| compound | space group | theory | result |
|---|---|---|---|
| nickel zinc telluride Ni₅ZnTe | No. 123 | r2SCAN | compression modulus 161 GPa |
| Na3NbBr7 | Cm | r2SCAN+rVV10 | atomic volume 33.2 A^3/atom |